Calculated properties

r²SCAN run on MgZnS₂ (I4̄2d, tetragonal), P = 2 GPa (remark: without LO-TO splitting) finished: highest optical phonon frequency at Γ = 372 cm⁻¹
r²SCAN+rVV10 run on Ba6SSe3Te2 (C2/m) (remark: doubtful: it includes the strain energy of another functional's geometry) finished: formation energy from the elements = -2.29 eV/atom
PET-MAD-S 1.6 (machine-learned potential) run on In₂GaN₃ (Cmc2₁, orthorhombic) finished: formation energy from the elements = -0.28 eV/atom
PET-OMat-S (machine-learned potential) run on sodium gallate (R3̄m, rhombohedral), (0001)-plane biaxial strain: +2% (remark: without LO-TO splitting) finished: highest optical phonon frequency at Γ = 519 cm⁻¹
GGA-PBEsol run on gallium niobate (F4̄3m, cubic), ε_[110] = +0.75%, uniaxial finished: minimum optical phonon frequency ω_min at the Γ point (imaginary modes negative) = 25.83 cm⁻¹, mean clamped-ion dielectric constant = 2.461, n_avg (long-wavelength limit, mean over directions) = 1.569
GFN1-xTB (tight binding) run on B₄N₃As (P3m1, trigonal) finished: average volume per atom = 7.7 Å³/atom
GGA-PBEsol run on Zr6CuGa (Pm-3) finished: DOS near EF (about ±0.2 eV) = 0.863 states/eV per atom, G_Hill = 55.82 GPa, VRH Young's modulus = 143.4 GPa, second-order elastic constant C11 = 209.3 GPa, second-order elastic constant C12 = 61.49 GPa, second-order elastic constant C44 = 46.21 GPa
r²SCAN run on MgCr₂O₅ (Cmcm, orthorhombic), in the MgV₂O₅ lattice finished: average distance from each atom to its closest neighbor = 1.796 angstrom, d_avg (Cr site to first-shell neighbours) = 1.643 angstrom
r²SCAN run on InAl₃BN₅ (R3m, rhombohedral) finished: orientationally averaged effective hole mass (harmonic average) = 0.736 m_0
HSE run on BaTiTa₂O₈ (P3̄m1, trigonal) finished: calculated smallest valence-to-conduction band gap at the same k-point = 4.719 eV
GGA-PBEsol run on Sc₂Ni₂Si (Immm, orthorhombic), (001)-plane biaxial strain: -0.75% (remark: without LO-TO splitting) finished: highest optical phonon frequency at Γ = 406 cm⁻¹
DFT-LDA run on InSiS₃ (P3̄1m, trigonal) finished: average volume per atom = 20.7 Å³/atom
HSE run on ScO2 (C2/m), +1.5% uniaxial strain along [100] finished: average volume per atom = 10.5 Å³/atom
optB88-vdW run on ScCdPd₄ (F4̄3m, cubic), in the ScCdNi₄ lattice finished: DOS near EF (about ±0.2 eV) = 0.297 states/eV per atom
r²SCAN run on LiHgBiF₆ (P3, trigonal), +1% [0001] uniaxial strain, lateral dimensions fixed finished: strain energy Es = 0.492 meV atom⁻¹, uniaxial normal stress (compression negative) = 1.291 GPa
PBEsol on HSE06 bands + spin-orbit coupling run on Ge₂SeTe (R3m, rhombohedral), (0001)-plane biaxial strain: +1% finished: isotropic average of the electron mobility at T = 300 K = 231.4 cm²/Vs, average electron mobility in the strained plane at 300 K = 205.1 cm²/Vs, electron mobility μ⊥ (perpendicular to the strained plane, T = 300 K) = 284.2 cm²/Vs, one-third of the trace of the hole mobility tensor at 300 K = 150.0 cm²/Vs, μh (strain-plane average, 300 K) = 179.8 cm²/Vs, μh (300 K, perpendicular to the strained plane) = 90.44 cm²/Vs